Simulation summary

solid CuGa2(C5H10O2)2(tBu)4 (C5H10O2 has SMILES CC(C)(C[O-])C[O-]), molecular crystal, space group P-1, 3 formula units per primitive cell, an ordered model of a disordered crystal by rev-vdW-DF2 → mean r(Cu–O) 1.923 Å, mean r(Ga–O) 1.981 Å, mean r(Ga–C) 2.005 Å, closest intermolecular H···H contact 2.20 Å, minimum intermolecular C–H distance 2.78 Å, closest intermolecular C···C contact 3.57 Å
CHOH adsorbate on Ru(0001) with a preadsorbed chd density of 1.9 nm⁻², 1.59 nm² cell, chd: 1,3-cyclohexadiene by RPBE//rev-vdW-DF2 (remark: the same calculation in rev-vdW-DF2 missed its lab check on clean surfaces; an adsorbed state may be short-lived) → formation energy relative to CH4(g), H2O(g) and H2(g) 2.14 eV
substrate-free ZrO2 film 6 cation layers thick, cut parallel to the (-111) plane of the monoclinic P21/c crystal, bare, doped with 1 Ta for Zr and 1 N for O per 44 Å² cell, dopants in the outermost cation layer by LDA on r²SCAN+rVV10 geometries (remark: not checked against measurements) → doping energy with monoclinic TaON as Ta reservoir and monoclinic ZrO2 as product phase 0.164 eV per Ta, dopant-induced shift in the vacuum-level step ΔE_vac (dopant side minus far side) -0.17 eV
a free-standing (111) film of 3 cation layers cut from polar orthorhombic (Pca21) Hf0.5Zr0.5O2, polar axis c, Hf and Zr in alternate planes, with 4 × (O replaced by 2 F) on each face per 45 Å² cell by HSE06 on r²SCAN+rVV10 geometries (remark: not checked against measurements; includes the effect of the field from its faces' net charge; it may have no barrier to the lower form; only metastable) → surface excess energy per unit area, averaged over the top and bottom surfaces and referenced to the crystal and free HF and H2O at 0 K -0.841 J/m^2, E − E_ref (ref.: bulk monoclinic P21/c with isolated HF and H2O at 0 K) -330.5 meV per cation